Calculations on Al4 Mo1 (No. 166) with PBEsol yield a bulk modulus of 113 GPa. Calculations on VCo3 (Pm-3m) with WC yield a DOS near EF (about ±0.2 eV) of 0.846 states/eV per atom and a ⟨vF⟩ of 2.800 10⁵ m/s. With PET-OMat-S (machine-learned potential), we obtain for Au1 Ti1 Zr1 (No. 107) (remark: without LO-TO splitting) a maximum zone-center phonon frequency (no LO-TO splitting) of 254 cm-1. With r2SCAN, we obtain for Cu2AlInSe4 (I-4) (remark: without LO-TO splitting) a maximum zone-center phonon frequency (no LO-TO splitting) of 343 cm-1. With HSE06, we obtain for Ag1 Bi4 Ni1 (No. 123) a bulk modulus of 66 GPa. With PBEsol, we obtain for BaGeF4 (Amm2) an electron effective mass of 0.64 mₑ. With mBEEF, we obtain for LaPtAu2 (I4/mmm) a DOS near EF (about ±0.2 eV) of 0.394 states/eV per atom and a ⟨vF⟩ of 5.387 10⁵ m/s. Calculations on K2 Pb1 Te4 Zr1 (No. 10) with r2SCAN yield a formation energy of -1.05 eV per atom. With PET-OMat-S (machine-learned potential), we obtain for Au2 Mg1 Se3 Sn1 Te1 (No. 8) a lowest zone-center optical phonon frequency (negative if imaginary) of -28.94 cm-1. With PET-OMat-S (machine-learned potential), we obtain for As4 Cd1 Ge2 Mg1 (No. 82) (+2% uniaxial deformation along [100]) a lowest zone-center optical phonon frequency (negative if imaginary) of 51.01 cm-1. Calculations on Cr2 Rh9 W1 (No. 164) with HISS (remark: doubtful: the cell isn't fully relaxed) yield an average volume per atom of 13.6 Å³/atom. Calculations on δ′-NbN (+0.75% uniaxial deformation along [1-100]) with HISS yield a DOS near EF (about ±0.2 eV) of 0.114 states/eV per atom, an E(ε) − E(0) of 1.140 meV per atom and a uniaxial tensile stress (negative in compression) of 4.633 GPa. With PBEsol, we obtain for Al2ScPd2 (C2/m) a longitudinal sound velocity vl (polycrystalline) of 5.518 km/s, a polycrystalline transverse sound velocity of 2.957 km/s and a ΘD (elastic) of 386.4 K. With r2SCAN+SOC, we obtain for Ge1 Ru3 Si1 Zn1 (No. 139) (remark: doubtful: the cell and its end members may not have kept one structure) an alloy formation enthalpy from the P4/mmm parent compounds Ru3ZnSi2 and Ru3ZnGe2 of 15.54 meV per atom. With HSE06, we obtain for BaSr5SPo3Te2 (Cm) a calculated minimum vertical band gap of 2.352 eV. With GFN1-xTB (tight binding), we obtain for Ga5 In1 P5 Sb1 (No. 156) (ε_biax = +1.2% in the (0001) plane) an average volume per atom of 24.2 Å³/atom.